Formula & Symmetry & Theory & Cell volume per atom [Å3/atom] \\
\hline
Sc4RhCu2In & R-3m & PET-OMat-S (machine-learned potential) & 19 \\